Simulation summary

optB86b-vdW on r2SCAN geometries predicts that the Ge(i) defect in tantalum diboride in P6/mmm, No. 191 (remark: not checked against measurements; it pushes an atom of B off its site) has a solution energy of Ge relative to bulk Ge of 9.60 eV.

r2SCAN+rVV10 gives a Hf atom (in a molecule with no bond to the surface; bonded to 3 N and 5 C) of intact adsorbed HfCp(NMe2)3 on clean MgO(100) slab (surface concentration Γ = 0.71 nm⁻²) a smallest bonded Hf–N distance of 2.04 angstrom, a largest bond length d(Hf–N) of 2.12 angstrom, a smallest bonded Hf–C distance of 2.53 angstrom, a largest bond length d(Hf–C) of 2.54 angstrom and a perpendicular height above the outermost heavy atom of the adsorbate-free substrate of 3.4 angstrom.

G0W0@ωB97X-D3(BJ)//ωB97X-D3(BJ) gives gaseous SiMe3(OAc) (name: (acetato)trimethylsilane) an ionisation energy of occupied level 1, counted from the highest, degenerate levels grouped of 10.5 eV, an ionisation energy of occupied level 2, counted from the highest, degenerate levels grouped of 10.9 eV, an ionisation energy of occupied level 3, counted from the highest, degenerate levels grouped of 11.1 eV, an ionisation energy of occupied level 4, counted from the highest, degenerate levels grouped of 11.9 eV, an ionisation energy of occupied level 5, counted from the highest, degenerate levels grouped of 12.4 eV and an ionisation energy of occupied level 6, counted from the highest, degenerate levels grouped of 13.7 eV.

HSE06 on r2SCAN geometries predicts that Na interstitial at the perfect screw dislocation in carborundum in F-43m, No. 216 (Burgers vector 1/2⟨110⟩, line along ⟨110⟩, core structure: glide set, reconstructed with a double period, one defect per 12.3 Å of line) (remark: the same calculation in r2SCAN missed its lab check in Si) has a dislocation binding energy for a Fermi level 0.49 eV above the valence band maximum, positive if attractive of 4.16 eV and a dislocation binding energy for a Fermi level 2.23 eV above the valence band maximum, positive if attractive of 4.58 eV.

binary-encounter-Bethe (BEB) theory on Hartree-Fock orbitals with an ωB97M-V threshold predicts that gaseous Cr(CO)4(OH2) (name: aquatetracarbonylchromium) (remark: not checked against measurements; its ionization threshold is unsure) has a total cross section for ionization by electron impact at 8 eV of 0.190 Å², a total cross section for ionization by electron impact at 10 eV of 0.778 Å², a total cross section for ionization by electron impact at 12 eV of 1.40 Å², a total cross section for ionization by electron impact at 15 eV of 2.17 Å², a total cross section for ionization by electron impact at 20 eV of 4.45 Å² and a total cross section for ionization by electron impact at 30 eV of 9.49 Å².

r2SCAN predicts that the (V(Zn) + V(Zn)) complex in zinc-blende ZnS (defect charge of -2) has a Bader charge of one S atom 3.9 Å from the defect center of -0.90 e, an average Bader charge of 2 Zn atoms 4.2 Å from the defect center of 0.92 e, an average Bader charge of 2 Zn atoms 4.9 Å from the defect center of 0.93 e, an average Bader charge of 2 Zn atoms 5.0 Å from the defect center of 0.93 e, a Bader charge of one Zn atom 5.6 Å from the defect center of 0.93 e and a Bader charge of one Zn atom 6.0 Å from the defect center of 0.91 e.

PBEsol predicts that the Co(i) defect in sinoite (disilicon dinitride oxide) (at the lowest point of the migration energy curve) (remark: a rival form or path lies close; not checked against measurements) has a relaxation volume (charge state +1, electron reservoir at the VBM) of -9.2 Å^3 and a relaxation volume at charge +1, Fermi level at the bottom of the conduction band of 1.2 Å^3.

r2SCAN predicts that an O atom (bonded to 3 In; 2.64 Å from the defect) at an O vacancy holding one H (charge -1; as H on metal; the missing O was bonded to 3 In and 1 Ga; nearest metals In at 1.9 Å, Ga at 2.1 Å, In at 2.1 Å, In at 2.6 Å and In at 3.3 Å) in amorphous In-Ga oxide (In:Ga = 2:1) (remark: not checked against measurements; a learned potential made the glass; the structure isn't a minimum in HSE06; it may ionize in a larger cell; metals trap two of the electrons, and in HSE06 such forms are almost never as stable as charge +1; without the cell's charged background, about 0.2 eV higher per unit of positive charge; with the core hole its sign may differ) has an O 1s binding energy shift without final-state effects, relative to the O average in the defect-free film of -0.02 eV and an initial-state chemical shift of the O 1s XPS binding energy from the same atom's defect-free value of -0.13 eV.

HSE06 on r2SCAN geometries gives the O atom (of those within 4 Å) whose 1s level changes most at an O vacancy holding one H (charge +1) in non-crystalline InGaZnO4 formed by cooling at 3 kelvin per picosecond (remark: such values missed their lab check; a learned potential made the glass; some sites include a lasting rearrangement of the glass) an absolute value of C_Q(¹⁷O), averaged over 24 sites of 3.88 MHz, a lower end of the range of ¹⁷O C_Q magnitudes across 24 sites of 1.85 MHz, a largest absolute ¹⁷O quadrupole coupling constant C_Q among 24 sites of 6.49 MHz, a 1σ variation over 24 sites in the unsigned ¹⁷O NMR quadrupolar coupling C_Q of 1.25 MHz and an average magnitude of C_Q = e²qQ/h for ¹⁷O over the 4 sites with a bonding environment of 1 In and 2 Ga of 4.98 MHz.

r2SCAN+rVV10 predicts that the ligand transfer F* + AlH(CH3)2 → H* + AlF(CH3)2, which hands H to a top Al atom (originally bonded to 4 F and 2 O) on amorphous AlOF (in-plane supercell area: 1.39 nm2) (remark: one site of one small amorphous model; the starting site has a lower form) has a zero-point correction to the adsorption energy before reaction of 0.11 eV.

HSE06 ΔSCF on r2SCAN+rVV10 geometries gives a surface Hf atom (bonded to 5 O, and to S of the adsorbate; 0.8 Å below the adsorbate-free surface's top heavy atom) beside intact adsorbed H2S on clean (001)-oriented monoclinic HfO2 surface (surface concentration Γ = 0.95 nm⁻²) (remark: its lab check passed, but had no case like this; the surface is metastable, as it has a lower form; at best metastable, as a reacted form is lower; less sure for a transition metal in a compound) a Hf 4f7/2 chemical shift referenced to the substrate's own Hf 4f7/2 line of -0.01 eV.

PBEsol predicts that the W solute atom at the (111) surface of metallic rhodium in Fm-3m, No. 225 (vicinal (332) face without reconstruction, 12.3 Å terraces separated by close-packed B ledges (triangular microfacets), one W solute per 8.0 Å of ledge, incorporated in place of an edge Rh atom) (remark: converged only to about 0.04 eV) has a change in work function (Φ − Φ_clean) of 0.02 eV.

RPBE on r2SCAN geometries gives zinc in place of an titanium atom in amorphous TiSi (mean value over the sites sampled) (remark: not checked against measurements; a learned potential made the glass; some hops differ from the host atom's; only 1 site gave a value; sites were chosen for an easy hop of the host's atom) a binding energy of the solute–V_Ti pair at neighbouring sites (positive = bound) of -0.25 eV and a ΔE_a vs Ti self-diffusion, vacancy hop (barrier difference − binding) of -0.32 eV.

r2SCAN predicts that an O atom (neighbours Zn at 1.89 Å (which has 4 O), Zn at 1.98 Å (4 O), Zn at 2.04 Å (3 O), Zn at 2.14 Å (4 O); 2.98 Å from the defect) at interstitial H (charge -1; as H on metal; nearest metals Zn at 1.6 Å, Zn at 1.8 Å, Ga at 3.2 Å, Ga at 3.4 Å and Zn at 3.5 Å) in amorphous Ga-Zn oxide (Ga:Zn = 1:2) (remark: not checked against measurements; a learned potential made the glass; usually not the lowest form at this charge; includes a lasting rearrangement of the glass; without the cell's charged background, about 0.2 eV higher per unit of positive charge; with the core hole its sign may differ) has an O 1s binding energy shift without final-state effects, relative to the O average in the defect-free film of -0.12 eV and an initial-state chemical shift of the O 1s XPS binding energy from the same atom's defect-free value of -0.93 eV.

r2SCAN gives the (Ge(Si) + P(Si)) complex in beta-trisilicon tetranitride in P63/m, No. 176 (total spin moment of 1 μB in the 0 charge state and 0 μB in the -1 charge state, with a metastable structure in the 0 charge state) (remark: one charge is never the lowest (negative U); it has rearranged away from the named sites; this method missed its lab check) a (−1/0) charge transition level above the VBM of 2.28 eV and a (−1/0) charge transition level below the CBM of 2.71 eV.

r2SCAN+rVV10//rev-vdW-DF2 gives MoO2Br2(ads) → MoOBr2(ads) + O(ads) on Mo(110) at an Al precoverage of 14.3 nm⁻² (periodic surface cell of 1.12 square nanometres) (remark: the same calculation in rev-vdW-DF2 missed its lab check on clean surfaces' barriers; the barrier may be far too high, as the top wasn't joined to the reactant; no saddle, as the path falls straight to the products) an energy of the highest point on the proposed path relative to the gas-phase reactant of -3.99 eV.

r2SCAN+rVV10 gives an MFM capacitor at V = 0 (film: Pca21 Hf0.5Zr0.5O2 (001), both electrodes: Mo (110)) (8 cation planes thick, ordered alloy, bcc Mo strained to fit the film, single domain, polarization counted from cubic fluorite, with Sn in place of all the outermost cations at its top interface, polarized toward the top interface, at the interface that the polarization points toward) (remark: not checked against measurements; an interface reacted) a distance along the interface normal from the film's last cations to the 1st electrode layer of 2.78 angstrom, a vertical buckling in the electrode's terminating layer at the interface of 0.36 angstrom, a σ_Bader (electrode half next to the interface) of 5.81 e/nm², a Bader atomic charge averaged over the film's outermost O atoms of -1.16 e and a signed distance from the film's outermost cation plane to its outermost oxygen atom (outward positive) of 1.56 angstrom.

HSE06 on r2SCAN geometries predicts that a Zn atom (bonded to 5 O at 1.93 to 2.45 Å) in amorphous In-Ga-Zn-O (In:Ga:Zn = 1:3:6) (non-defective cell, melt-quench realization 8) (remark: such values missed their lab check; a learned potential made the glass) has a QCC C_Q for Zn-67 of 23.0 MHz.

r2SCAN predicts that C on O's site near the interface of amorphous Al2O3 on β-Ga2O3(-201) (interface 1, 0.8 Å deep in β-Ga2O3) (remark: one site in one model; a metastable level in HSE06; the same calculation in HSE06 missed its lab check) has a (+1/0) defect level above E_V of β-Ga2O3 of 1.05 eV.

rev-vdW-DF2 gives the reaction Al(CH3)3* → Al(CH3)2* + CH3* on Al-terminated RuAl(100) precovered with 2.5 Me-amd per nm² (1.61 nm² cell, Me-amd: N,N'-dimethylacetamidinate) (remark: this method missed its lab check on clean surfaces' barriers; the layer rearranges into a higher form than its reference, and a lower one may exist) a forward barrier E_a,fwd, referenced to the adsorbed reactant of 0.96 eV and a reverse E_a relative to isolated adsorbed products of 0.87 eV.

r2SCAN predicts that Ga vacancy (V_Ga) near the heterojunction of pseudomorphic Al0.5Ga0.5N with GaN(0001) (d = 6.2 Å from interface 1 into GaN, (0001) Ga-face of GaN abutting Al0.5Ga0.5N, NN: 4 N) (remark: one site in one model; a broken-symmetry spin state; the same calculation in HSE06 missed its lab check) has an effective correlation energy U for defect charge q = 0 of 0.88 eV.

harmonic transition-state theory on optB88-vdW//rev-vdW-DF2 predicts that Ru(acac)3* → Ru(CH3C(O)CHC(CH2)O)(acac)2* + H* (acac = acetylacetonate) on Ru(10-15) with a preadsorbed H layer of 8.9 per nm² (1.69 nm² cell, acac: acetylacetonate) (remark: the same calculation in rev-vdW-DF2 missed its lab check on clean surfaces' barriers; may be too fast, as any rise to the separated fragments isn't counted) has a log10(k_1/s⁻¹), forward step, T = 200 °C of 11.4, a log10(k_1/s⁻¹), forward step, T = 300 °C of 11.6, a log10(k_1/s⁻¹), forward step, T = 400 °C of 11.8 and a log10 γ (reaction probability per gas-phase collision with the surface, no blocking by the layer, 300 °C) of 0.0.

rev-vdW-DF2 gives the band of the bend of OH bonded to Si (mixed with the Si-O stretch of OH bonded to Si; the lower in wavenumber of 2 such; one mode per cell) at the reacting site after the step O-H* + SiMe3(OMe) → O-SiMe2(OMe)* + CH4 on α-cristobalite SiO2(101) surface with 4.9 single silanol groups per nm² (slab model with a cell area of 1.6 nm²) (remark: not checked against measurements; the product may have lower forms) an IR intensity per cell from the dynamic dipole normal to the surface of 80 km/mol.

HSE06 on r2SCAN+rVV10 geometries gives cubic rocksalt (B1) AlN with strontium and zirconium substituting 4.17% and 4.17% of the cations, respectively (zero pressure, one Al44Sr2Zr2N48 SQS) (remark: the same calculation in r2SCAN+rVV10 missed its lab check) an energy above the wurtzite phase of 355.9 meV per formula unit.